First-principles data

r2SCAN gives the Zr-Zn-Al-Sn compound Zr4Zn6Al3Sn3 (Fmmm) a mean distance from Sn to its 12 nearest neighbours of 2.949 Å. r2SCAN gives Ca2Pd2SnGe3 (calcium palladium tin germanide) (Cm) a mean distance from Sn to its 12 nearest neighbours of 3.121 Å and a mean distance from Ge to its 12 nearest neighbours of 3.071 Å.